Simulation summary

We ran SevenNet-l3i5 (machine-learned potential) on Zn6MoWN8 (space group No. 6) and found that its aggregate shear-wave velocity V_S is 2.468 km/s and its θ_D from the mean sound velocity is 355.6 K.
We ran PET-OMat-S (machine-learned potential) on Cd2Sn2AsP3 (space group No. 5) and found that its aggregate shear-wave velocity V_S is 2.412 km/s and its θ_D from the mean sound velocity is 266.4 K.
We ran DFT-LDA on Hf4TiSnSi2O16 (space group P-4m2) and found that its aggregate shear-wave velocity V_S is 3.159 km/s and its θ_D from the mean sound velocity is 471.0 K.
When Hg3Zn3TeS2Se3 (space group No. 157) is calculated with PET-OMAD-S+D3(BJ) (machine-learned potential), the aggregate shear-wave velocity V_S is 1.651 km/s and the θ_D from the mean sound velocity is 191.1 K.
When L12 Ni3Pd (space group Pm-3m) is calculated with PET-OMat-S (machine-learned potential), the aggregate shear-wave velocity V_S is 2.860 km/s and the θ_D from the mean sound velocity is 416.2 K.
We ran PET-OMat-S (machine-learned potential) on Mn3VFe4Co4Si4 (space group No. 215) and found that its aggregate shear-wave velocity V_S is 3.696 km/s and its θ_D from the mean sound velocity is 550.9 K.
When ordered CdTe0.25Se0.75 (space group No. 215) is calculated with optB88-vdW, the aggregate shear-wave velocity V_S is 1.549 km/s and the θ_D from the mean sound velocity is 164.4 K.
When Ti2FeNi3O8 (space group No. 12) is calculated with CHGNet 0.3.0 (machine-learned potential), the aggregate shear-wave velocity V_S is 2.327 km/s and the θ_D from the mean sound velocity is 353.0 K.
We ran PET-OMAD-S (machine-learned potential) on ordered ScAl1.5Ga0.5 (space group No. 166) and found that its aggregate shear-wave velocity V_S is 3.993 km/s and its θ_D from the mean sound velocity is 506.4 K.
When ordered AgI0.75Br0.25 (space group No. 221) is calculated with SevenNet-0 (machine-learned potential), the aggregate shear-wave velocity V_S is 1.243 km/s and the θ_D from the mean sound velocity is 137.1 K.
We ran Stillinger-Weber (force field) on Zn2Cd2TeSe2S (space group No. 3) and found that its aggregate shear-wave velocity V_S is 2.393 km/s and its θ_D from the mean sound velocity is 268.7 K.
We ran SevenNet-0 (machine-learned potential) on Ca3MgTe8 (space group No. 148) and found that its aggregate shear-wave velocity V_S is 0.879 km/s and its θ_D from the mean sound velocity is 91.45 K.